Computed values

- SnHfO3 (R3m): PBEsol hole effective mass m_h* harmonically averaged over directions 0.907 m₀, isotropic shear modulus μ (Hill approximation) 54.09 GPa, aggregate Young's modulus Y (VRH) 142.3 GPa, highest zone-center phonon frequency of the computed cell 792.0 1/cm, ν_H 0.316, polycrystalline longitudinal elastic wave velocity v_l 4.990 km s⁻¹
- CdI4Li2 (I-42m, no. 121): r²SCAN+rVV10 hole effective mass m_h* harmonically averaged over directions 0.944 m₀
- BaIS (Immm, no. 71): TPSS (remark: doubtful) hole effective mass m_h* harmonically averaged over directions 3.812 m₀
- BaO6SSe (R3, no. 146): r²SCAN+D3(BJ) hole effective mass m_h* harmonically averaged over directions 2.162 m₀, isotropic shear modulus μ (Hill approximation) 3.52 GPa, aggregate Young's modulus Y (VRH) 9.14 GPa, elastic stiffness constant C11 24.02 GPa, elastic stiffness constant C12 16.99 GPa, elastic stiffness constant C13 -2.54 GPa
- CaO8Zn7 (P3m1, no. 156): PBEsol+D3(BJ) hole effective mass m_h* harmonically averaged over directions 0.619 m₀
- Al2As2Ga3P3 (R3m, no. 160): r²SCAN+rVV10 hole effective mass m_h* harmonically averaged over directions 0.246 m₀
- F3Li2Rb (I4/mmm, no. 139): PBEsol (remark: doubtful) hole effective mass m_h* harmonically averaged over directions 2.207 m₀
- In3GaS2Se4 (Cm): r2SCAN hole effective mass m_h* harmonically averaged over directions 0.484 m₀, highest zone-center phonon frequency of the computed cell 367.0 1/cm, energy of mixing ΔE_mix (reference states: In2SSe2 and Ga2SSe2, both in space group I41md) -0.243 meV per atom
- ClNaO2 (Cmcm, no. 63): AK13 hole effective mass m_h* harmonically averaged over directions 3.429 m₀
- AgCd2GaSe4 (I-42m, no. 121): PBEsol hole effective mass m_h* harmonically averaged over directions 0.121 m₀, isotropic shear modulus μ (Hill approximation) 16.95 GPa, aggregate Young's modulus Y (VRH) 46.18 GPa, elastic stiffness constant C11 70.42 GPa, elastic stiffness constant C12 49.43 GPa
- Ba2CaSnTe4 (P2/m, no. 10): r2SCAN (remark: doubtful) hole effective mass m_h* harmonically averaged over directions 0.636 m₀
- BiCdK2SbSr (I212121, no. 24): HSE06 (remark: doubtful) hole effective mass m_h* harmonically averaged over directions 0.276 m₀
- CsNaTe (P-6m2, no. 187): vdW-DF-cx hole effective mass m_h* harmonically averaged over directions 0.645 m₀
- N4O2TiZr3 (Amm2, no. 38): r2SCAN (remark: doubtful) hole effective mass m_h* harmonically averaged over directions 0.586 m₀
- Tl2CaGeS4 (I-42m): r2SCAN hole effective mass m_h* harmonically averaged over directions 0.642 m₀
- CaO3SSr3 (Amm2, no. 38): PBEsol hole effective mass m_h* harmonically averaged over directions 0.710 m₀, highest zone-center phonon frequency of the computed cell 387.5 1/cm
- LiCuAl2Se4 (I-42m): PBEsol (remark: doubtful) hole effective mass m_h* harmonically averaged over directions 0.575 m₀
- Rb2SiH6 (Fm-3m): r2SCAN hole effective mass m_h* harmonically averaged over directions 1.476 m₀, highest zone-center phonon frequency of the computed cell 1810 1/cm
- PbHg3TeSe3 (Cm): r2SCAN (remark: doubtful) hole effective mass m_h* harmonically averaged over directions 1.274 m₀
- AsBeK2PRb2 (R3m, no. 160): PBEsol hole effective mass m_h* harmonically averaged over directions 1.674 m₀, isotropic shear modulus μ (Hill approximation) 6.79 GPa, aggregate Young's modulus Y (VRH) 17.98 GPa, highest zone-center phonon frequency of the computed cell 821.8 1/cm, energy of mixing ΔE_mix (reference states: Rb2K2BeAs2 and Rb2K2BeP2, both in space group R-3m) 0.464 meV per atom, ν_H 0.325
- Li2MgPbSe4 (I-4, no. 82): r2SCAN hole effective mass m_h* harmonically averaged over directions 0.565 m₀
- F6MgZn2 (P-31m, no. 162): WC hole effective mass m_h* harmonically averaged over directions 2.151 m₀
- BaCdOSe (P63mc): mTASK hole effective mass m_h* harmonically averaged over directions 0.562 m₀
- BaRb2S4Th (P2/m, no. 10): TASK (remark: doubtful) hole effective mass m_h* harmonically averaged over directions 1.197 m₀